According to r²SCAN, cubic perovskite strontium titanium oxide has a bulk modulus B of 190 GPa. Experiment gives SrTiO3 (Pm-3m) a bulk modulus of 177 GPa (cubic perovskite, 298 K).
At the r²SCAN+U level, TaVO4 [I41md] shows a bulk modulus B of 231 GPa.
At the r²SCAN level, GeSi$_2$O$_6$ [C2] shows a bulk modulus B of 41 GPa.
According to r²SCAN, NiRh3 [Cmcm] has a bulk modulus B of 246 GPa.
According to r²SCAN, actinium(III) oxide (Ac$_2$O$_3$) [I$\bar{4}$2d] has a bulk modulus B of 87 GPa.
At the r²SCAN level, NiCu$_2$Ge [P$\bar{3}$m1] shows a bulk modulus B of 163 GPa.
At the r²SCAN level, NbCo$_4$NTe$_4$ [I4/m] shows a bulk modulus B of 68 GPa.
According to r²SCAN+rVV10, Zn$_{15}$Be [P$\bar{6}$m2] has a bulk modulus B of 95 GPa.
At the r²SCAN+D4 level, Sb$_2$Te$_2$S [R$\bar{3}$m] shows a bulk modulus B of 29 GPa.
At the r²SCAN level, Al$_2$LuGdO$_6$ [Pmn2$_1$] shows a bulk modulus B of 212 GPa.
At the r²SCAN+rVV10 level, In$_5$Rh$_4$Li [Cmmm] shows a bulk modulus B of 141 GPa.
According to r²SCAN, GaCu$_4$La [Cmmm] has a bulk modulus B of 106 GPa.